DFT results

magnesium tin phosphide MgSnP2 (space group I-42d, No. 122), +2.4% [110] uniaxial strain / HSE06 / calculated band gap 2.00 eV
cesium scandium sulfide CsScS2 (space group P-3m1, No. 164) / HSE06 / calculated smallest direct gap 2.948 eV
WNi3 (space group I4/mmm) / SevenNet-l3i5 (machine-learned potential) / energy of formation -0.13 eV/atom
TiIr2 intermetallic (space group Cmmm, No. 65) / PBEsol / elastic Debye temperature 407.2 K
InAl3GaPAs4 (space group Cm) / PBEsol / mean electron mass 0.09 m_e
WMoCoAl intermetallic (space group F-43m, No. 216) / LDA / volume 13.5 Å³/atom
ordered W0.25Mo0.75S2 (space group P-6m2, No. 187) / r2SCAN+D3(BJ) (remark: doubtful) / mean electron mass 0.64 m_e
Sc2BiS4 (space group C2/m) / r2SCAN+SOC / calculated band gap 0.00 eV
Hf2RhZn intermetallic (space group Fm-3m, No. 225) / PBEsol / energy of formation -0.45 eV/atom
LaCoBN (space group P4/nmm, No. 129) / HSE06 / energy of formation -0.83 eV/atom
Cd3ZnTe4 (space group P-4m2) / r2SCAN / lowest optical phonon at the zone centre (negative if imaginary) 32.56 cm⁻¹ / mean lattice thermal conductivity at 300 K 4.559 W/(m K) / lattice thermal conductivity across the c axis at 300 K 4.833 W/(m K) / lattice thermal conductivity along the c axis at 300 K 4.010 W/(m K) / mean lattice thermal conductivity at 300 K with a single isotope of each element 4.637 W/(m K)
Sc3Sb2Se (space group P-3m1, No. 164), with the lattice vectors of Y3Sb2Se / WC / density of states within about 0.2 eV of the Fermi level 0.512 states/eV per atom